Simulation summary

We ran LDA on the (010) surface of ZnVO3 (Cmcm) (20.3 Å film) and found that its EA is 4.9 eV.
When Si at the C position (site 1 of 3) in EuH2C2O6 (Amm2) (site fraction 1/8) is calculated with PBEsol, the calculated maximum gap around the Fermi energy is 2.574 eV and the calculated ε(lowest unoccupied) − ε(highest occupied) is 0.022 eV.
We ran HSE06 on neutral interstitial Ga in GaAlPSb (P-4m2) (32-atom cell, chemical potentials of the pure elements) (remark: doubtful: it includes the strain energy of another functional's geometry) and found that its formation energy is 2.5 eV.
When a neutral missing O atom (next to 1 Al, 1 In and 2 Mg) in MgInAlO4 (Cm) (28-atom cell, chemical potentials of the pure elements) is calculated with HSE06 (remark: doubtful: it includes the strain energy of another functional's geometry), the formation energy is 4.7 eV.
When a (0 0 1) slab of triclinic IrTe2 (8.5 Å thick film) is calculated with optB88-vdW (remark: doubtful: it includes the strain energy of another functional's geometry), the surface energy γ is 0.7 J/m^2.
When Cl substituting for N (next to 3 Hf and 3 Zr) in Hf3Zr5N8 (R-3m) (1 in 16) is calculated with HSE06, the substitution energy E_sub is 4.5 eV.
When Ge2SiC (Pm) is calculated with r2SCAN+rVV10, the average DOS within approximately ±0.4 eV of the Fermi level is 0.068 states/eV per atom.
When a neutral missing Bi atom (site 1 of 2) in Ba8Bi5Se (I-4) (supercell of 28 atoms) is calculated with HSE12s, the average DOS within approximately ±0.4 eV of the Fermi level is 0.103 states/eV per atom.
We ran SevenNet-l3i5+D3(BJ) (machine-learned potential) on Cd5Se3Te2 (Imm2) and found that its formation energy per atom is -0.5 eV/atom.
We ran PBEsol on a (11-20) film of BaAg2Al (about 11 Å thick (on the ordered crystal's own axes)) and found that its work function is 3.4 eV.
We ran HISS on SrCaMg2Co2Ga4 (P4/mmm) and found that its average DOS within approximately ±0.4 eV of the Fermi level is 0.219 states/eV per atom, its spin polarisation of the electronic states near the Fermi level is 48.37 % and its largest on-site spin moment is 1.292 μB.
When a neutral Ca vacancy (4-fold site) in Ca3NbN3 (Cmcm) (28-atom cell) is calculated with r2SCAN+D3(BJ) (remark: doubtful: the moment doesn't fit the electron count, so bands are partly filled on this k-mesh), the calculated ε(lowest unoccupied) − ε(highest occupied) is 0.000 eV.
We ran PBEsol+DMFT on Ti2V2GaS8 (Imm2) and found that its maximum dynamically screened moment of a d shell in the paramagnetic state is 0.918 μB and its max. instantaneous d moment is 1.980 μB.
When a neutral Ni-on-Sb antisite defect (site 3 of 3) in MgLa2Ni3Sb4 (P-4m2) (supercell of 30 atoms) is calculated with HSE12s, the average DOS within approximately ±0.4 eV of the Fermi level is 0.302 states/eV per atom.
When a (0 1 0) slab of Al2O3 (C2/c) (8.6 Å thick film) is calculated with TASK, the VBM depth below vacuum is 7.3 eV.
When H4CoO2Br2 (C2/m) is calculated with HSE06 (remark: doubtful), the calculated maximum gap around the Fermi energy is 4.017 eV.